{"compound": "KTa3O8 (potassium tantalum oxide)", "space_group": "P2_1/c, monoclinic", "method": "r2SCAN meta-GGA", "shear modulus [GPa]": 52, "Young's modulus [GPa]": 133}